HSE06-D3(BJ)//r2SCAN+rVV10 run on (2×1)-reconstructed Si(100) carrying one H on every dimer atom, etch step (*O)2(*SiH)SiF + HF(g) + H2O(g) → (*O)2SiF2 + *SiH2 + H2O(g) (HF breaking the Si-Si dimer bond, with H2O as the proton's relay; O inserted in two of its back bonds), 1.18 nm² cell (remark: r2SCAN+rVV10 missed its lab check on barriers) finished: reaction barrier with respect to the adsorbed reactant = 1.21 eV, energy of the transition state relative to the isolated reactants = 0.48 eV, reverse reaction barrier with the products still adsorbed = 2.45 eV
RPBE//r2SCAN+rVV10 run on alpha-cristobalite SiO2 (101) surface, single silanol coverage 4.9 /nm², reaction Zr-O-H* + Hf(NMe2)4 → Zr-O-Hf(NMe2)3* + HNMe2 (next cycle's ligand exchange; following O-H* + ZrCl4 → O-ZrCl3* + HCl and then O-ZrCl3* + H2O → O-ZrCl2(OH)* + HCl and then O-ZrCl2(OH)* + H2O → O-ZrCl(OH)2* + HCl and then O-ZrCl(OH)2* + H2O → O-Zr(OH)3* + HCl; the grafted Zr is bonded to one O and one OH of the surface), 1.63 nm² cell (remark: r2SCAN+rVV10 missed its lab check on barriers; a lower path may exist) finished: activation energy with respect to the adsorbed reactant = 0.06 eV, apparent activation energy (TS relative to the separated reactants) = 0.29 eV, reverse activation barrier measured from the adsorbed final state = 0.99 eV, overall activation energy, largest rise from any state to a later one, with desorption included = 0.37 eV
r2SCAN+rVV10 run on (2×1)-reconstructed Si0.5Ge0.5(100) surface with each dimer atom terminated by one hydrogen atom, etch step (*GeH)(*Si)2SiF + HF(g) + H2O(g) → (*GeH)(*Si)SiF2 + *SiH + H2O(g) (HF breaking the Si-Si back bond, with H2O as the proton's relay), at the Si that starts bonded to F at 1.62, Si at 2.35, Si at 2.36 and Ge at 2.46 Å, whose 2.36 Å bond breaks, 1.22 nm² cell (remark: this method missed its lab check on barriers; one random arrangement of the alloy) finished: reaction barrier measured from the adsorbed initial state = 1.16 eV, E(TS) − E(separated reactants) = 0.22 eV, E(TS) − E(adsorbed products) = 1.55 eV
ωB97M-V//r2SCAN+rVV10 run on amorphous Si3N4 with 4.3 NH2 and 4.3 NH per nm², reaction N-H* + Ru(EtCp)2 → N-Ru(EtCp)* + EtCpH (Ru(EtCp)2 = bis(ethylcyclopentadienyl)ruthenium) at a full inhibitor layer of HCOOH (bound by HCOOH + NH2* → CHO2* + NH3; 4.3 per nm²), less one molecule per cell,, 1.16 nm² cell (remark: not checked against measurements; an unconfirmed saddle; crowded by its periodic images; its edge-sharing tetrahedra may be unusually reactive; one patch of a glass that a learned potential made; the slab has a lower form) finished: energy barrier with respect to the adsorbed state = 3.33 eV